Simulation summary

Crystal, Case, Functional, Remark, Result
O at a (10-12)[1-210] STGB in hcp Ru, "interstitial occupancy, solute areal density of 5.84×10¹⁴ cm⁻²", PBEsol + Landauer transport, the same calculation in r2SCAN missed its lab check on pure metals' clean boundaries, specific resistance added to the clean boundary's 0.193 fΩ m²; specific resistance 0.736 fΩ m²; mean electron reflection probability 56.1 %; Landauer conductance per area 0.7615 ×10¹⁵ S/m²
tantalum incorporated on the aluminum sublattice at the Σ5 (310) symmetric tilt grain boundary about [001] in CsCl-type RuAl, 3.55 solutes per nm² of boundary, LAK + Landauer transport, the same calculation in r2SCAN missed its lab check on pure metals' clean boundaries; the solute hardly binds there; the solute's site lies off the boundary plane; may not be converged, specific resistance added to the clean boundary's 0.11 fΩ m²; specific resistance 2.68 fΩ m²; mean electron reflection probability 77.7 %; Landauer conductance per area 0.2901 ×10¹⁵ S/m²
F at the Σ3 (111)[1-10] symmetric tilt grain boundary (coherent twin) in fcc Rh, "substituting for Rh, 5.33 solute atoms per nm²", LAK + Landauer transport, the same calculation in r2SCAN missed its lab check on pure metals' clean boundaries; may not be converged, specific resistance added to the clean boundary's 0.407 fΩ m²; specific resistance 0.475 fΩ m²; mean electron reflection probability 51.4 %; Landauer conductance per area 1.083 ×10¹⁵ S/m²
interstitial C at the asymmetric 33.6° grain boundary (-2 -13 5)/(-3 -3 2) (Σ33) in bcc Mo, "site ranked 32 of 76 from the most stable by a learned potential, 0.72 solute atoms per nm²", LAK + Landauer transport, the same calculation in r2SCAN missed its lab check on pure metals' clean boundaries, specific resistance added to the clean boundary's 0.036 fΩ m²; specific resistance 0.923 fΩ m²; mean electron reflection probability (incident from the (-2 -13 5) grain) 52.2 %; mean electron reflection probability (incident from the (-3 -3 2) grain) 51.7 %; Landauer conductance per area 0.5632 ×10¹⁵ S/m²
interstitial N at the Σ3 (112)[1-10] symmetric tilt grain boundary in L12 Al3Sc, 0.61 solutes per nm² of boundary, LAK + Landauer transport, the same calculation in r2SCAN missed its lab check on pure metals' clean boundaries; may not be converged, specific resistance added to the clean boundary's 0.13 fΩ m²; specific resistance 1.91 fΩ m²; mean electron reflection probability 51.7 %; Landauer conductance per area 0.2712 ×10¹⁵ S/m²
Ti substitutionals on Si sites at the (113) TB in C54 TiSi2, "solute coverage 2.79 nm⁻², axes a < b < c", LAK + Landauer transport, the same calculation in r2SCAN missed its lab check on pure metals' clean boundaries; may not be converged, specific resistance added to the clean boundary's 0.17 fΩ m²; specific resistance 1.83 fΩ m²; mean electron reflection probability 52.5 %; Landauer conductance per area 0.2867 ×10¹⁵ S/m²
Ru substituting for Al at the Σ5 (310)[001] symmetric tilt grain boundary in CsCl-type NiAl, 3.86 solute atoms per nm², PBEsol + Landauer transport, the same calculation in r2SCAN missed its lab check on pure metals' clean boundaries; the solute changed the boundary's structure; may not be converged, specific resistance added to the clean boundary's 0.301 fΩ m²; specific resistance 0.857 fΩ m²; mean electron reflection probability 46.3 %; Landauer conductance per area 0.5400 ×10¹⁵ S/m²
Mn at the Σ5 (310)[001] symmetric tilt grain boundary in fcc Cu, "substituting for Cu, 4.95 solute atoms per nm²", r2SCAN + Landauer transport, this method missed its lab check on pure metals' clean boundaries; the functionals differ widely on the added resistance; what a magnetic solute adds depends strongly on the functional; may not be converged, specific resistance added to the clean boundary's 0.047 fΩ m²; specific resistance 0.200 fΩ m²; mean electron reflection probability 18.6 %; Landauer conductance per area 0.9319 ×10¹⁵ S/m²
C at the Σ7 (321)[-111] symmetric tilt grain boundary in fcc Ir, "interstitial, 3.62 solute atoms per nm²", PBEsol + Landauer transport, the same calculation in r2SCAN missed its lab check on pure metals' clean boundaries; the functionals differ widely on the added resistance; may not be converged, specific resistance added to the clean boundary's -0.064 fΩ m²; specific resistance 0.660 fΩ m²; mean electron reflection probability 57.1 %; Landauer conductance per area 0.8650 ×10¹⁵ S/m²
interstitial C at the 52.2° Σ75 asymmetric GB in bcc W with (3 -4 0)/(2 -11 10) planes, "MLIP stability rank 1/135 (rank 1 most stable), solute coverage 0.66 atoms/nm²", PBEsol + Landauer transport, the same calculation in r2SCAN missed its lab check on pure metals' clean boundaries, specific resistance added to the clean boundary's -0.013 fΩ m²; specific resistance 1.46 fΩ m²; mean electron reflection probability (incident from the (3 -4 0) grain) 56.4 %; mean electron reflection probability (incident from the (2 -11 10) grain) 57.0 %; Landauer conductance per area 0.3871 ×10¹⁵ S/m²
Cl-on-Si substitutional defect at a C11b MoSi2 (112)/[1-10] symmetric tilt boundary, 2.44 solutes per nm² of boundary, r2SCAN + Landauer transport, "this method missed its lab check on pure metals' clean boundaries; may not be converged; sensitive to the cell, as the crystal has few channels", specific resistance added to the clean boundary's 0.4 fΩ m²; specific resistance 15.2 fΩ m²; mean electron reflection probability 66.4 %; Landauer conductance per area 0.04364 ×10¹⁵ S/m²
Cl substituting for Cu at the (211) twin boundary in θ-CuAl2, 1.36 solute atoms per nm², PBEsol + Landauer transport, the same calculation in r2SCAN missed its lab check on pure metals' clean boundaries; may include another fault beside the boundary; may not be converged, specific resistance added to the clean boundary's 0.18 fΩ m²; specific resistance 1.05 fΩ m²; mean electron reflection probability 50.8 %; Landauer conductance per area 0.4856 ×10¹⁵ S/m²